Relaxed structures from a DFT study of Au on Si's site near the interface of pseudomorphic Si0.75Ge0.25 on Si(001)

They can include metastable forms and reference structures, such as a clean host or a free molecule. Learned potentials proposed many of the starting structures, and made any amorphous part.

A periodic cell (AuGe30Si209, charge -1), relaxed in r2SCAN:
240
Lattice="12.174 0 0 0 12.174 0 0 0 32.9198" pbc="T T T"
Si 7.913 0.59 0.687
Si 11.562 1.847 0.695
Si 3.039 3.022 0.716
Si 6.682 4.276 0.687
Ge 10.344 5.467 0.712
Si 1.83 6.674 0.711
Si 5.466 7.913 0.705
Ge 9.116 9.123 0.707
Ge 0.624 10.302 0.694
Si 4.266 11.555 0.718
Ge 0.013 0.022 2.091
Si 3.66 1.21 2.087
Ge 7.311 2.438 2.085
Si 10.969 3.631 2.107
Si 2.409 4.845 2.067
Si 6.108 6.101 2.056
Si 9.752 7.306 2.117
Si 1.23 8.476 2.11
Si 4.857 9.731 2.088
Si 8.473 10.972 2.085
Ge 4.25 5.501 3.443
Si 7.911 6.715 3.439
Si 1.861 0.616 3.474
Si 5.469 1.803 3.467
Si 9.162 3.035 3.48
Si 0.601 4.28 3.464
Si 11.578 7.901 3.478
Si 3.038 9.141 3.469
Si 6.67 10.359 3.462
Ge 10.304 11.572 3.499
Si 6.09 0.012 4.845
Si 3.614 7.329 4.845
Si 7.299 8.528 4.792
Si 10.975 9.72 4.835
Si 2.466 10.983 4.831
Si 9.721 1.252 4.898
Ge 1.209 2.444 4.876
Ge 4.87 3.635 4.882
Ge 8.533 4.888 4.857
Si 0.004 6.088 4.86
Si 7.887 0.658 6.231
Si 1.819 6.705 6.228
Ge 5.481 7.908 6.206
Ge 9.135 9.101 6.21
Ge 0.618 10.388 6.231
Si 4.26 11.635 6.207
Si 11.531 1.845 6.279
Si 3.027 3.07 6.29
Si 6.706 4.272 6.267
Si 10.38 5.484 6.258
Si 3.657 1.25 7.627
Si 7.304 2.463 7.628
Si 10.955 3.675 7.648
Si 2.425 4.904 7.628
Si 6.085 6.082 7.624
Si 9.725 7.273 7.626
Si 1.21 8.523 7.592
Ge 4.884 9.809 7.606
Ge 8.541 10.999 7.624
Si 0.001 0.052 7.655
Si 1.834 0.666 9.003
Si 5.475 1.887 8.989
Si 9.12 3.065 9.01
Si 0.608 4.303 9.011
Si 4.261 5.489 8.981
Si 7.904 6.681 8.982
Ge 11.555 7.95 9.012
Ge 3.007 9.179 9.007
Si 6.71 10.385 9.01
Si 10.375 11.608 9.038
Ge 6.117 0.06 10.385
Si 9.731 1.252 10.383
Si 1.253 2.497 10.371
Si 4.866 3.699 10.372
Si 8.483 4.883 10.371
Si 0.022 6.116 10.399
Ge 3.662 7.307 10.412
Ge 7.317 8.536 10.386
Si 10.955 9.797 10.425
Si 2.383 11.024 10.385
Si 7.945 0.671 11.8
Ge 11.588 1.85 11.759
Si 3.052 3.129 11.754
Si 6.67 4.313 11.761
Ge 10.313 5.56 11.754
Si 1.811 6.724 11.798
Si 5.498 7.917 11.804
Si 9.135 9.2 11.791
Si 0.612 10.388 11.781
Ge 4.225 11.622 11.778
Si 3.626 1.319 13.126
Si 7.302 2.508 13.123
Si 1.247 8.572 13.136
Si 0.017 0.016 13.17
Ge 10.961 3.718 13.195
Si 2.452 4.929 13.166
Si 6.078 6.115 13.186
Si 9.691 7.388 13.169
Ge 4.885 9.751 13.199
Si 8.532 11.013 13.165
Si 1.849 0.673 14.488
Ge 5.469 1.884 14.541
Si 9.067 3.143 14.519
Si 0.652 4.338 14.544
Ge 11.563 7.993 14.52
Si 10.362 11.597 14.523
Si 4.245 5.558 14.575
Si 7.886 6.764 14.558
Si 3.025 9.159 14.57
Si 6.737 10.399 14.571
Si 2.465 11.054 15.845
Si 6.084 0.023 15.934
Ge 9.684 1.288 15.863
Ge 1.229 2.49 15.921
Si 4.852 3.734 15.939
Si 8.502 4.943 15.921
Si 11.004 9.825 15.932
Ge 0.04 6.149 15.971
Si 3.604 7.364 15.984
Si 7.306 8.581 15.962
Si 11.488 1.958 17.247
Si 0.687 10.514 17.217
Si 7.889 0.638 17.295
Si 3.058 3.128 17.335
Si 6.684 4.318 17.289
Si 10.317 5.541 17.3
Si 5.448 7.986 17.338
Si 9.187 9.162 17.281
Si 4.253 11.604 17.284
Si 1.786 6.902 17.429
Si 12.111 0.134 18.516
Si 3.641 1.248 18.649
Si 7.287 2.471 18.643
Si 8.594 10.992 18.617
Si 10.923 3.728 18.653
Si 2.407 4.98 18.662
Si 6.082 6.137 18.665
Si 9.778 7.351 18.684
Si 4.899 9.841 18.734
Au 1.139 8.802 18.826
Si 1.744 0.609 19.904
Si 5.472 1.843 20.013
Si 9.121 3.047 20.009
Si 0.602 4.268 20.01
Si 4.243 5.565 20.027
Si 7.926 6.713 20.015
Si 6.81 10.378 19.974
Si 10.4 11.552 19.986
Si 11.564 7.861 20.152
Si 1.533 10.523 20.559
Si 3.617 9.635 20.725
Si 6.179 0.004 21.337
Si 9.759 1.198 21.341
Si 1.2 2.401 21.333
Si 4.85 3.686 21.361
Si 8.512 4.864 21.375
Si 12.135 6.023 21.439
Si 7.253 8.509 21.38
Si 10.796 9.673 21.419
Si 3.67 7.375 21.464
Si 4.379 11.27 22.523
Si 7.962 0.588 22.732
Si 11.564 1.806 22.714
Si 3.039 2.969 22.688
Si 6.696 4.218 22.729
Si 1.819 6.657 22.739
Si 0.496 10.273 22.665
Si 10.321 5.42 22.777
Si 5.52 7.808 22.815
Si 9.019 9.095 22.785
Si 3.625 1.011 23.897
Si 12.165 12.124 24.035
Si 7.304 2.386 24.079
Si 10.936 3.595 24.114
Si 2.443 4.804 24.072
Si 6.134 6 24.144
Si 9.726 7.271 24.107
Si 1.209 8.499 24.064
Si 4.937 9.657 24.127
Si 8.496 10.936 24.125
Si 5.431 1.705 25.344
Si 1.834 0.54 25.376
Si 0.609 4.221 25.44
Si 4.26 5.416 25.445
Si 11.568 7.888 25.444
Si 3.048 9.097 25.424
Si 10.356 11.527 25.438
Si 9.115 2.987 25.469
Si 7.94 6.641 25.497
Si 6.707 10.315 25.505
Si 9.737 1.166 26.816
Si 1.232 2.376 26.766
Si 4.853 3.551 26.752
Si 8.532 4.811 26.838
Si 0.001 6.053 26.801
Si 3.649 7.263 26.787
Si 7.318 8.475 26.835
Si 10.957 9.708 26.81
Si 2.434 10.92 26.787
Si 6.066 12.145 26.815
Si 3.041 2.995 28.149
Si 6.672 4.19 28.143
Si 7.901 0.574 28.17
Si 11.579 1.789 28.151
Si 10.359 5.437 28.179
Si 1.828 6.667 28.159
Si 5.469 7.873 28.16
Si 9.14 9.099 28.184
Si 0.614 10.32 28.16
Si 4.243 11.536 28.17
Si 3.645 1.189 29.535
Si 7.299 2.397 29.535
Si 10.975 3.614 29.532
Si 2.44 4.835 29.51
Si 6.068 6.033 29.506
Si 9.742 7.267 29.532
Si 1.223 8.496 29.523
Si 4.866 9.704 29.518
Si 8.515 10.929 29.535
Si 0.008 12.146 29.523
Si 1.823 0.588 30.898
Si 5.47 1.801 30.901
Si 9.13 3.017 30.884
Si 0.625 4.239 30.889
Si 4.252 5.451 30.891
Si 7.895 6.663 30.868
Si 11.568 7.887 30.881
Si 3.05 9.103 30.889
Si 6.683 10.324 30.887
Si 10.349 11.555 30.882
Si 8.499 4.846 32.233
Si 0.025 6.077 32.244
Si 7.271 8.488 32.234
Si 10.953 9.72 32.219
Si 2.471 10.941 32.243
Si 9.744 1.202 32.258
Si 1.223 2.42 32.26
Si 4.857 3.633 32.263
Si 3.649 7.282 32.262
Si 6.084 12.15 32.26

A periodic cell (AuGe30Si209, charge +2, net moment 1 μB), relaxed in HSE06:
240
Lattice="12.174 0 0 0 12.174 0 0 0 32.9198" pbc="T T T"
Si 7.915 0.599 0.686
Si 11.565 1.856 0.691
Si 3.039 3.032 0.71
Si 6.68 4.289 0.688
Ge 10.344 5.475 0.714
Si 1.831 6.684 0.707
Si 5.47 7.928 0.704
Ge 9.121 9.135 0.712
Ge 0.631 10.308 0.689
Si 4.271 11.566 0.714
Ge 0.013 0.026 2.086
Si 3.66 1.216 2.078
Ge 7.31 2.445 2.081
Si 10.969 3.633 2.105
Si 2.406 4.851 2.058
Si 6.107 6.112 2.053
Si 9.752 7.311 2.119
Si 1.231 8.479 2.107
Si 4.857 9.74 2.086
Si 8.469 10.98 2.087
Ge 4.249 5.499 3.435
Si 7.912 6.713 3.436
Si 1.865 0.612 3.465
Si 5.469 1.797 3.459
Si 9.164 3.03 3.476
Si 0.603 4.278 3.457
Si 11.582 7.895 3.475
Si 3.04 9.137 3.464
Si 6.668 10.355 3.46
Ge 10.305 11.57 3.495
Si 6.088 0.005 4.838
Si 3.609 7.321 4.838
Si 7.294 8.519 4.789
Si 10.974 9.71 4.826
Si 2.468 10.977 4.822
Si 9.718 1.247 4.894
Ge 1.208 2.436 4.866
Ge 4.868 3.627 4.875
Ge 8.532 4.88 4.852
Si 0.003 6.079 4.855
Si 7.885 0.645 6.222
Si 1.821 6.684 6.222
Ge 5.478 7.883 6.203
Ge 9.136 9.082 6.202
Ge 0.62 10.372 6.22
Si 4.261 11.62 6.198
Si 11.532 1.829 6.269
Si 3.028 3.052 6.282
Si 6.707 4.254 6.262
Si 10.383 5.466 6.25
Si 12.172 0.033 7.641
Si 3.653 1.229 7.616
Si 7.301 2.442 7.621
Si 10.957 3.652 7.637
Si 2.426 4.879 7.621
Si 6.076 6.05 7.626
Si 9.719 7.248 7.618
Si 1.206 8.5 7.579
Ge 4.881 9.789 7.595
Ge 8.54 10.982 7.614
Si 1.832 0.634 8.986
Si 5.471 1.86 8.976
Si 9.125 3.033 8.994
Si 0.611 4.27 8.997
Si 4.256 5.442 8.987
Si 7.901 6.648 8.974
Ge 11.552 7.919 8.999
Ge 3.005 9.147 8.996
Si 6.71 10.358 9
Si 10.379 11.582 9.026
Ge 6.11 0.032 10.371
Si 9.73 1.22 10.372
Si 1.253 2.459 10.357
Si 4.86 3.645 10.385
Si 8.482 4.843 10.352
Si 0.026 6.078 10.38
Ge 3.657 7.27 10.403
Ge 7.312 8.504 10.376
Si 10.949 9.765 10.409
Si 2.37 10.991 10.369
Ge 11.596 1.808 11.749
Si 6.684 4.256 11.748
Ge 10.319 5.514 11.729
Si 7.944 0.636 11.78
Si 3.038 3.052 11.764
Si 1.808 6.675 11.787
Si 5.494 7.873 11.794
Si 9.135 9.165 11.777
Si 0.603 10.347 11.763
Ge 4.213 11.581 11.759
Si 7.318 2.458 13.121
Si 2.449 4.873 13.149
Si 9.694 7.34 13.137
Si 1.236 8.528 13.115
Si 8.507 10.974 13.14
Si 3.602 1.236 13.157
Ge 10.954 3.676 13.188
Si 6.101 6.065 13.153
Ge 4.869 9.715 13.181
Si 0.002 12.134 13.162
Si 1.808 0.567 14.527
Ge 5.475 1.826 14.522
Si 9.085 3.082 14.535
Si 0.664 4.268 14.532
Si 4.273 5.461 14.517
Si 7.908 6.704 14.524
Ge 11.556 7.958 14.504
Si 6.719 10.36 14.547
Si 10.327 11.581 14.494
Si 3.003 9.102 14.554
Ge 9.7 1.227 15.908
Ge 1.226 2.42 15.929
Si 4.88 3.678 15.922
Si 8.511 4.894 15.905
Si 3.683 7.298 15.895
Si 7.308 8.525 15.888
Si 10.897 9.782 15.894
Si 2.416 10.919 15.928
Si 6.073 12.149 15.922
Ge 0.016 6.108 15.958
Si 0.501 10.451 17.25
Si 7.863 0.599 17.304
Si 11.533 1.859 17.303
Si 3.095 3.02 17.291
Si 6.705 4.27 17.279
Si 10.322 5.468 17.298
Si 1.942 6.606 17.306
Si 5.499 7.903 17.262
Si 9.105 9.148 17.271
Si 4.241 11.546 17.276
Si 7.295 2.441 18.647
Si 6.102 6.089 18.637
Si 9.728 7.321 18.614
Au 1.228 8.551 18.598
Si 4.875 9.721 18.615
Si 8.495 10.955 18.648
Si 12.139 0.047 18.673
Si 3.667 1.196 18.653
Si 10.938 3.666 18.671
Si 2.478 4.815 18.689
Si 1.827 0.609 20
Si 5.483 1.819 20.015
Si 9.117 3.04 20.017
Si 0.61 4.252 20.009
Si 4.302 5.461 20.025
Si 7.915 6.7 20.019
Si 11.493 7.924 20.04
Si 6.685 10.34 20.023
Si 10.315 11.578 20.013
Si 3.126 9.093 20.057
Si 2.411 10.941 21.35
Si 9.724 1.223 21.383
Si 1.219 2.428 21.377
Si 4.886 3.636 21.385
Si 8.527 4.872 21.369
Si 0.038 6.096 21.353
Si 3.677 7.263 21.398
Si 7.304 8.52 21.373
Si 10.954 9.774 21.376
Si 6.083 12.168 21.372
Si 7.907 0.602 22.741
Si 11.564 1.822 22.73
Si 3.046 3.043 22.732
Si 6.707 4.257 22.742
Si 10.351 5.489 22.721
Si 1.834 6.698 22.748
Si 9.122 9.124 22.742
Si 0.611 10.344 22.742
Si 4.261 11.551 22.724
Si 5.5 7.909 22.757
Si 0 0.003 24.097
Si 3.643 1.21 24.085
Si 7.309 2.43 24.099
Si 10.969 3.656 24.085
Si 2.438 4.863 24.098
Si 6.097 6.075 24.105
Si 9.75 7.304 24.093
Si 1.219 8.522 24.102
Si 4.866 9.736 24.095
Si 8.524 10.959 24.099
Si 5.477 1.817 25.446
Si 9.138 3.045 25.448
Si 1.826 0.609 25.455
Si 0.611 4.262 25.456
Si 4.262 5.476 25.456
Si 7.923 6.692 25.459
Si 11.568 7.913 25.461
Si 3.045 9.131 25.459
Si 6.697 10.344 25.455
Si 10.352 11.564 25.458
Si 6.086 -0.001 26.812
Si 9.746 1.22 26.814
Si 1.219 2.436 26.815
Si 4.868 3.644 26.808
Si 8.526 4.862 26.815
Si 0.001 6.085 26.818
Si 3.654 7.303 26.812
Si 7.309 8.519 26.812
Si 10.959 9.739 26.818
Si 2.437 10.959 26.815
Si 7.913 0.611 28.168
Si 11.57 1.829 28.177
Si 3.046 3.044 28.173
Si 6.693 4.253 28.169
Si 10.348 5.473 28.176
Si 1.829 6.697 28.173
Si 5.481 7.908 28.167
Si 9.132 9.132 28.175
Si 0.614 10.349 28.174
Si 4.261 11.566 28.175
Si 0.007 0.001 29.532
Si 3.654 1.22 29.536
Si 7.3 2.43 29.534
Si 10.958 3.652 29.542
Si 2.438 4.872 29.531
Si 6.079 6.08 29.527
Si 9.734 7.3 29.528
Si 1.223 8.524 29.532
Si 4.875 9.734 29.524
Si 8.523 10.962 29.532
Si 1.831 0.61 30.896
Si 5.476 1.827 30.903
Si 9.125 3.039 30.893
Si 0.618 4.264 30.893
Si 4.257 5.479 30.899
Si 7.902 6.694 30.882
Si 11.565 7.908 30.878
Si 3.057 9.125 30.89
Si 6.693 10.351 30.887
Si 10.353 11.574 30.886
Si 8.494 4.866 32.237
Si 0.02 6.098 32.245
Si 7.274 8.515 32.239
Si 10.954 9.735 32.219
Si 2.477 10.96 32.24
Si 9.743 1.218 32.259
Si 1.221 2.438 32.255
Si 4.857 3.654 32.264
Si 3.651 7.304 32.266
Si 6.087 12.171 32.258

A periodic cell (AuGe30Si209, charge +1), relaxed in HSE06:
240
Lattice="12.174 0 0 0 12.174 0 0 0 32.9198" pbc="T T T"
Si 7.915 0.6 0.683
Si 11.563 1.857 0.689
Si 3.039 3.033 0.708
Si 6.68 4.29 0.685
Ge 10.343 5.476 0.711
Si 1.831 6.685 0.705
Si 5.47 7.929 0.701
Ge 9.12 9.136 0.709
Ge 0.63 10.309 0.687
Si 4.271 11.567 0.712
Ge 0.013 0.027 2.085
Si 3.661 1.216 2.077
Ge 7.311 2.446 2.08
Si 10.969 3.634 2.104
Si 2.407 4.851 2.057
Si 6.108 6.113 2.051
Si 9.752 7.312 2.119
Si 1.232 8.479 2.107
Si 4.857 9.74 2.085
Si 8.469 10.98 2.085
Ge 4.25 5.499 3.436
Si 7.912 6.714 3.436
Si 1.867 0.612 3.464
Si 5.47 1.798 3.46
Si 9.164 3.031 3.477
Si 0.603 4.279 3.457
Si 11.582 7.896 3.475
Si 3.041 9.137 3.464
Si 6.669 10.355 3.461
Ge 10.304 11.571 3.496
Si 6.089 0.005 4.84
Si 3.611 7.321 4.84
Si 7.295 8.519 4.792
Si 10.974 9.711 4.828
Si 2.469 10.977 4.822
Si 9.719 1.248 4.896
Ge 1.21 2.437 4.866
Ge 4.87 3.628 4.877
Ge 8.534 4.881 4.854
Si 0.005 6.08 4.856
Si 7.886 0.645 6.226
Si 1.823 6.684 6.224
Ge 5.48 7.882 6.208
Ge 9.137 9.084 6.207
Ge 0.621 10.372 6.222
Si 4.262 11.619 6.201
Si 11.535 1.829 6.27
Si 3.029 3.052 6.284
Si 6.709 4.254 6.267
Si 10.385 5.467 6.253
Si 0 0.033 7.644
Si 3.653 1.228 7.619
Si 7.304 2.442 7.627
Si 10.962 3.653 7.639
Si 2.429 4.879 7.624
Si 6.079 6.049 7.633
Si 9.721 7.249 7.622
Si 1.209 8.5 7.582
Ge 4.884 9.789 7.601
Ge 8.543 10.984 7.621
Si 1.833 0.634 8.991
Si 5.47 1.859 8.98
Si 9.132 3.032 8.997
Si 0.616 4.269 9.002
Si 4.258 5.44 8.995
Si 7.904 6.649 8.98
Ge 11.556 7.919 9.004
Ge 3.005 9.147 9.001
Si 6.713 10.358 9.007
Si 10.383 11.584 9.033
Ge 6.108 0.033 10.376
Si 9.739 1.223 10.38
Si 1.256 2.458 10.363
Si 4.859 3.64 10.393
Si 8.494 4.842 10.354
Si 0.032 6.079 10.386
Ge 3.659 7.27 10.409
Ge 7.315 8.504 10.385
Si 10.954 9.766 10.414
Si 2.37 10.99 10.374
Si 6.693 4.253 11.742
Ge 10.328 5.515 11.738
Si 7.945 0.637 11.778
Ge 11.603 1.814 11.765
Si 3.036 3.044 11.779
Si 1.812 6.675 11.797
Si 5.495 7.874 11.802
Si 9.141 9.164 11.785
Si 0.605 10.345 11.773
Ge 4.211 11.579 11.766
Si 7.323 2.458 13.122
Si 6.118 6.058 13.143
Si 9.713 7.342 13.149
Si 1.239 8.527 13.128
Si 8.504 10.978 13.137
Si 3.594 1.222 13.175
Ge 10.972 3.687 13.207
Si 2.456 4.871 13.158
Ge 4.859 9.713 13.192
Si 0.003 12.132 13.171
Ge 5.479 1.819 14.522
Si 9.089 3.09 14.537
Si 4.299 5.451 14.505
Si 7.919 6.704 14.519
Ge 11.568 7.963 14.531
Si 6.716 10.361 14.543
Si 10.317 11.587 14.493
Si 1.801 0.542 14.559
Si 0.677 4.293 14.566
Si 3.001 9.093 14.576
Ge 9.696 1.235 15.908
Ge 1.23 2.418 15.934
Si 4.893 3.669 15.919
Si 8.527 4.904 15.909
Si 3.719 7.271 15.877
Si 7.313 8.525 15.876
Si 10.881 9.801 15.894
Si 6.066 12.141 15.924
Ge 0.065 6.143 16.013
Si 2.381 10.882 15.98
Si 7.859 0.601 17.302
Si 11.525 1.882 17.306
Si 3.111 2.997 17.292
Si 6.715 4.27 17.276
Si 10.334 5.499 17.307
Si 5.519 7.895 17.25
Si 9.091 9.157 17.264
Si 0.434 10.435 17.314
Si 4.239 11.521 17.282
Si 2.041 6.621 17.355
Si 7.296 2.442 18.647
Si 6.096 6.081 18.636
Si 9.689 7.336 18.62
Au 1.221 8.528 18.583
Si 4.915 9.707 18.614
Si 8.502 10.965 18.648
Si 12.118 0.078 18.673
Si 3.673 1.174 18.651
Si 10.936 3.689 18.67
Si 2.502 4.781 18.682
Si 1.823 0.602 19.993
Si 5.485 1.811 20.012
Si 9.115 3.054 20.014
Si 0.616 4.272 19.998
Si 4.308 5.44 20.028
Si 7.896 6.703 20.017
Si 11.458 8.012 19.984
Si 3.15 9.028 19.988
Si 6.702 10.34 20.019
Si 10.306 11.602 20.02
Si 0.036 6.153 21.298
Si 2.406 10.894 21.297
Si 9.713 1.24 21.385
Si 1.218 2.434 21.363
Si 4.895 3.625 21.388
Si 8.525 4.883 21.366
Si 3.696 7.252 21.393
Si 7.301 8.522 21.378
Si 10.916 9.791 21.387
Si 6.082 12.161 21.369
Si 7.899 0.607 22.742
Si 11.563 1.831 22.722
Si 3.043 3.041 22.724
Si 6.712 4.258 22.743
Si 10.368 5.514 22.69
Si 1.83 6.707 22.719
Si 0.607 10.342 22.715
Si 4.241 11.533 22.692
Si 5.501 7.905 22.756
Si 9.107 9.138 22.751
Si 0.002 0.001 24.078
Si 3.638 1.198 24.066
Si 7.306 2.433 24.099
Si 10.97 3.674 24.065
Si 2.432 4.871 24.078
Si 6.099 6.076 24.104
Si 9.749 7.309 24.084
Si 1.217 8.525 24.085
Si 4.861 9.736 24.085
Si 8.511 10.965 24.105
Si 1.823 0.608 25.443
Si 5.467 1.815 25.435
Si 9.142 3.053 25.437
Si 0.611 4.268 25.444
Si 4.256 5.479 25.444
Si 11.569 7.916 25.449
Si 3.039 9.133 25.448
Si 10.353 11.567 25.447
Si 7.927 6.692 25.453
Si 6.684 10.35 25.453
Si 6.079 0.002 26.81
Si 9.749 1.225 26.802
Si 1.218 2.439 26.803
Si 4.861 3.645 26.796
Si 8.527 4.864 26.811
Si 0.001 6.089 26.809
Si 3.65 7.305 26.803
Si 7.307 8.521 26.804
Si 10.959 9.742 26.809
Si 2.433 10.96 26.806
Si 7.913 0.614 28.158
Si 11.571 1.832 28.17
Si 3.043 3.045 28.166
Si 6.689 4.253 28.158
Si 10.349 5.475 28.17
Si 1.828 6.699 28.167
Si 5.479 7.909 28.159
Si 9.131 9.135 28.166
Si 0.611 10.35 28.167
Si 4.255 11.568 28.171
Si 0.006 0.004 29.526
Si 3.65 1.223 29.532
Si 7.299 2.432 29.526
Si 10.959 3.654 29.537
Si 2.437 4.873 29.525
Si 6.077 6.08 29.519
Si 9.733 7.303 29.521
Si 1.222 8.526 29.527
Si 4.873 9.735 29.518
Si 8.522 10.965 29.524
Si 1.828 0.611 30.893
Si 5.475 1.828 30.897
Si 9.124 3.041 30.887
Si 0.618 4.266 30.89
Si 4.257 5.48 30.894
Si 7.901 6.696 30.876
Si 11.563 7.909 30.874
Si 3.056 9.126 30.885
Si 6.692 10.353 30.881
Si 10.352 11.576 30.881
Si 8.494 4.868 32.232
Si 0.02 6.1 32.242
Si 7.274 8.516 32.234
Si 10.953 9.737 32.215
Si 2.476 10.961 32.237
Si 9.742 1.22 32.255
Si 1.221 2.439 32.253
Si 4.857 3.655 32.26
Si 3.651 7.305 32.263
Si 6.087 12.172 32.254
